cubic Mo3Zn [No. 223], neutral H interstitial defect, 32 atoms/cell
functional: DFT (PBEsol)
electronic DOS in a window of about ±0.4 eV centered on the Fermi energy: 0.643 states/eV per atom